Calculated properties

At the HSE06 + transition-state theory with r²SCAN prefactors level, V_O in low-density a-InGaZnO₄ (5.24 g/cm³) (168-atom model no. 5) (remark: a learned potential made the glass; not checked against measurements; corrected for the glass's own relaxation) shows a log10 of the defect diffusion coefficient in cm²/s for charge state +2 at 100 °C of -28.1, a log10 of the defect diffusion coefficient in cm²/s for charge state +2 at 200 °C of -22.1, a log10 of the defect diffusion coefficient in cm²/s for charge state +2 at 300 °C of -18.2 and a log10 of the defect diffusion coefficient in cm²/s for charge state +2 at 400 °C of -15.5.